{"compound": "irarsite (IrAsS)", "space_group": "P213", "system": "temperature: 300", "method": "DFT-HSE06", "κL along the highest-κL direction (BTE, HSE06, 300 K) [W m-1 K-1]": 46.33, "HSE06-BTE average κ_lat at room temperature with no isotope scattering [W m-1 K-1]": 46.92, "four-phonon scattering fraction for heat-carrying phonons at room temperature (BTE, HSE06) [%]": 1.7, "phonon MFP at 50% of cumulative κL at room temperature from the HSE06 Boltzmann transport equation [nm]": 238.7, "lattice contribution to the a-axis thermal conductivity at room temperature (HSE06 + BTE) [W m-1 K-1]": 46.33, "b-axis lattice thermal conductivity at room temperature (HSE06, phonon BTE) [W m-1 K-1]": 46.33}
{"compound": "BaSr2Ge3O9", "space_group": "P-1", "method": "DFT-HSE06", "κL along the highest-κL direction (BTE, HSE06, 300 K) [W m-1 K-1]": 1.60}
{"compound": "TiGeO4", "space_group": "P2/c", "system": "temperature: 300", "method": "DFT-HSE06", "κL along the highest-κL direction (BTE, HSE06, 300 K) [W m-1 K-1]": 12.40, "HSE06-BTE average κ_lat at room temperature with no isotope scattering [W m-1 K-1]": 10.18, "four-phonon scattering fraction for heat-carrying phonons at room temperature (BTE, HSE06) [%]": 4.7, "phonon MFP at 50% of cumulative κL at room temperature from the HSE06 Boltzmann transport equation [nm]": 31.8, "lattice contribution to the a-axis thermal conductivity at room temperature (HSE06 + BTE) [W m-1 K-1]": 9.88, "b-axis lattice thermal conductivity at room temperature (HSE06, phonon BTE) [W m-1 K-1]": 7.98}
{"compound": "ZnWN2", "space_group": "P63mc", "system": "temperature: 300", "method": "DFT-HSE06", "κL along the highest-κL direction (BTE, HSE06, 300 K) [W m-1 K-1]": 37.15, "HSE06-BTE average κ_lat at room temperature with no isotope scattering [W m-1 K-1]": 31.01, "four-phonon scattering fraction for heat-carrying phonons at room temperature (BTE, HSE06) [%]": 10.3, "phonon MFP at 50% of cumulative κL at room temperature from the HSE06 Boltzmann transport equation [nm]": 51.0, "lattice contribution to the a-axis thermal conductivity at room temperature (HSE06 + BTE) [W m-1 K-1]": 37.15, "b-axis lattice thermal conductivity at room temperature (HSE06, phonon BTE) [W m-1 K-1]": 37.15}
{"compound": "monoclinic tungsten dioxide", "system": "temperature: 300", "method": "DFT-HSE06", "κL along the highest-κL direction (BTE, HSE06, 300 K) [W m-1 K-1]": 29.72, "HSE06-BTE average κ_lat at room temperature with no isotope scattering [W m-1 K-1]": 28.09, "four-phonon scattering fraction for heat-carrying phonons at room temperature (BTE, HSE06) [%]": 1.7, "phonon MFP at 50% of cumulative κL at room temperature from the HSE06 Boltzmann transport equation [nm]": 114.3, "lattice contribution to the a-axis thermal conductivity at room temperature (HSE06 + BTE) [W m-1 K-1]": 24.79, "b-axis lattice thermal conductivity at room temperature (HSE06, phonon BTE) [W m-1 K-1]": 29.72}
{"compound": "K2BaCu2O3", "space_group": "Amm2", "system": "temperature: 300", "method": "DFT-HSE06", "κL along the highest-κL direction (BTE, HSE06, 300 K) [W m-1 K-1]": 1.75, "HSE06-BTE average κ_lat at room temperature with no isotope scattering [W m-1 K-1]": 1.47, "four-phonon scattering fraction for heat-carrying phonons at room temperature (BTE, HSE06) [%]": 10.6, "phonon MFP at 50% of cumulative κL at room temperature from the HSE06 Boltzmann transport equation [nm]": 29.1, "lattice contribution to the a-axis thermal conductivity at room temperature (HSE06 + BTE) [W m-1 K-1]": 1.75, "b-axis lattice thermal conductivity at room temperature (HSE06, phonon BTE) [W m-1 K-1]": 1.43}
{"compound": "aluminum antimonate", "space_group": "I41md", "system": "temperature: 300", "method": "DFT-HSE06", "κL along the highest-κL direction (BTE, HSE06, 300 K) [W m-1 K-1]": 30.97, "HSE06-BTE average κ_lat at room temperature with no isotope scattering [W m-1 K-1]": 28.43, "four-phonon scattering fraction for heat-carrying phonons at room temperature (BTE, HSE06) [%]": 2.0, "phonon MFP at 50% of cumulative κL at room temperature from the HSE06 Boltzmann transport equation [nm]": 80.4, "lattice contribution to the a-axis thermal conductivity at room temperature (HSE06 + BTE) [W m-1 K-1]": 26.85, "b-axis lattice thermal conductivity at room temperature (HSE06, phonon BTE) [W m-1 K-1]": 26.85}
{"compound": "macedonite (lead titanate)", "system": "temperature: 300", "method": "DFT-HSE06", "κL along the highest-κL direction (BTE, HSE06, 300 K) [W m-1 K-1]": 6.12, "HSE06-BTE average κ_lat at room temperature with no isotope scattering [W m-1 K-1]": 5.21, "four-phonon scattering fraction for heat-carrying phonons at room temperature (BTE, HSE06) [%]": 16.8, "phonon MFP at 50% of cumulative κL at room temperature from the HSE06 Boltzmann transport equation [nm]": 23.9, "lattice contribution to the a-axis thermal conductivity at room temperature (HSE06 + BTE) [W m-1 K-1]": 6.12, "b-axis lattice thermal conductivity at room temperature (HSE06, phonon BTE) [W m-1 K-1]": 6.12, "observed": "thermal conductivity 2 W/(m K) (single crystal)"}